Crystal	Symmetry	System	Theory	Remark	Result	experiment
STe2Zr3	R32	+1.6% biaxial strain in the (0001) plane, other dimensions held	BLYP	without LO-TO splitting	ω_max(Γ) 216 cm-1	-
rosiaite-type CaO6Sb2	-	-	GLLB-SC	-	average electron effective mass 0.50 m_0	-
BrIKRb	P4/mmm	+3.6% biaxial strain in the (001) plane, other dimensions held	r2SCAN	-	average electron effective mass 0.39 m_0	-
MnFeCo6	P4/mmm	+0.8% biaxial strain in the (110) plane	PBEsol	doubtful	volume per atom 10.5 Å³ per atom	-
CdPbS2	Pmn21	-	PBE	-	density 5.856 g/cm^3; mean NN distance 2.630 Å; lattice parameter along the a axis 4.256 Å; unit-cell edge length b 10.81 Å; avg. 1NN shell distance (S site) 2.921 Å	-
Ge3Si3N8	Pm	+1.5% biaxial strain in the (100) plane	PET-MAD-S 1.6 (machine-learned potential)	-	volume per atom 11.5 Å³ per atom	-
BaSc2SnO6	R32	-	HSEsol	-	computed band gap E_g 2.40 eV	-
B20 CoSi	P213	+2% uniaxial strain along [001]	GFN1-xTB (tight binding)	-	volume per atom 11.6 Å³ per atom	-
AuGaSSe	Cm	-0.5% biaxial strain in the (001) plane	r2SCAN+D3(BJ)	-	E_strained − E_unstrained 0.444 meV per atom; mean biaxial stress (tension positive) -0.604 GPa	-
zinc blende InP	-	+2% biaxial strain in the (001) plane	LDA	-	min. optical phonon freq. at Γ (imag. as negative) 297.8 cm-1	-
MoN2W	Cc	-	PBEsol	-	volume per atom 9.9 Å³ per atom	-
B2 AlNi	-	-	PBE	-	K_0 156 GPa	bulk modulus = 166 GPa